{"compound": "regular oxygen atom near the interface of Si4O5N2 on silicon(001)", "system": "0.6 Å into the Si from interface 2, total charge +1, reaction: H in a bond of the channel → H on the interface's O", "method": "r2SCAN + transition-state theory with a kT/h prefactor", "remark": "one path at one site in one model; an end point may not be fully relaxed; not checked against measurements", "log10 of the zero-point-corrected reverse rate per second (at 125 °C)": -2.7, "log10 of the zero-point-corrected reverse rate per second (at 400 °C)": 3.9}
{"compound": "β-Si3N4(0001) functionalized with OH at 6.0/nm² and NH at 6.0/nm²", "system": "band of the bend of OH bonded to Si (3 modes per cell) at the reacting site before the step O-H* + HfCl4 → O-HfCl3* + HCl, slab model with a cell area of 1.5 nm²", "method": "r2SCAN+rVV10", "remark": "such values missed their lab check in r2SCAN+rVV10", "harmonic wavenumber of the band's lowest mode [cm-1]": 982, "harmonic wavenumber of the band's highest mode [cm-1]": 1002, "harmonic wavenumber (as seen by a field normal to the surface) [cm-1]": 998, "harmonic wavenumber (as seen by a field parallel to the surface) [cm-1]": 986}